Calculated properties

Formula & Symmetry & Functional & Computed bandgap energy [eV] \\
\hline
Ti2Au5As2 & C2/m & r2SCAN+rVV10 & 0.00 \\